First-principles data

chlorine-containing [1-10] symmetric tilt boundary Σ11(113) in bcc tungsten, 1.0 solute atoms per nm² | RPBE (remark: the same calculation in r2SCAN missed its lab check) | segregation energy from its most stable site in bulk W (negative if bound) (most stable site): -2.80 eV